{"formula": "amorphous ternary oxide containing indium and gallium in a mole ratio of 3 to 1", "case": "In atom (bonded to 5 O; to 6 O without the defect; 3.92 Å from the defect) at interstitial H (charge -1; as a hydroxyl; nearest metals In at 2.4 Å, In at 2.6 Å, In at 2.8 Å, In at 2.8 Å and In at 3.5 Å)", "xc": "LAK on r2SCAN geometries", "remark": "such values missed their lab check, which had only other elements; a learned potential made the glass; it may ionize in a larger cell; metals trap two of the electrons, and in HSE06 such forms are almost never as stable as charge +1; includes a lasting rearrangement of the glass", "¹¹⁵In C_Q [MHz]": -262}
{"formula": "alpha-Al2O3", "case": "defect pair of a silicon substitutional on aluminum and a carbon substitutional on oxygen (SiAl–CO), Q = +1, S = 1, ~C1", "xc": "DFT-HSE06", "summed spin population Σρ(Al) [electrons]": 0.17, "summed spin population Σρ(C) [electrons]": 1.44, "summed spin population Σρ(O) [electrons]": 0.39, "summed spin population Σρ(Si) [electrons]": 0.01}